First-principles data

Compound & Case & Theory & Result \\
\hline
an isolated pair of neutral I and Ir atoms & lowest electronic state found, spin-unrestricted & scalar-relativistic r²SCAN & ⟨S²⟩ value at R = 1.5 Å 2.01; ⟨S²⟩ value at R = 1.6 Å 2.02; ⟨S²⟩ value at R = 1.8 Å 2.02; ⟨S²⟩ value at R = 2 Å 2.02; ⟨S²⟩ value at R = 2.2 Å 2.02 \\
an isolated pair of neutral Sb and Ba atoms & lowest electronic state found, spin-unrestricted & scalar-relativistic r²SCAN & ⟨S²⟩ value at R = 1.4 Å 0.75; ⟨S²⟩ value at R = 1.5 Å 0.75; ⟨S²⟩ value at R = 1.6 Å 0.75; ⟨S²⟩ value at R = 1.8 Å 0.75; ⟨S²⟩ value at R = 2 Å 0.75; ⟨S²⟩ value at R = 2.2 Å 0.76 \\